Calculated properties

L12 VPt3 (uniaxial strain ∥ [111]: +1%) was studied in HSE06, where its density of states within about 0.2 eV of the Fermi level equals 0.461 states/eV per atom, its spin polarisation near the Fermi level equals 50.73 %, its largest spin moment on one atom equals 1.940 μB, its energy relative to the unstrained cell equals 1.555 meV/atom and its uniaxial stress, positive in tension equals 3.422 GPa. Experimentally, unstrained VPt3 (phase not stated) has an ordered moment of 1 μB (for V, 1.7 K, atomically ordered). Within r2SCAN, LuCoF6 in R-3 (remark: doubtful: the run may have ended in a false, metastable or unconverged electronic or spin state) is found to have a density of states within about 0.2 eV of the Fermi level of 0.671 states/eV per atom and a spin polarisation near the Fermi level of -100 %. Within r2SCAN, VPd2Zn in P4/mmm is found to have a density of states within about 0.2 eV of the Fermi level of 0.579 states/eV per atom and a mean Fermi velocity of 4.282 10⁵ m/s. Within optPBE-vdW, CoCuAl2 in Pmc2_1 is found to have a density of states within about 0.2 eV of the Fermi level of 0.445 states/eV per atom.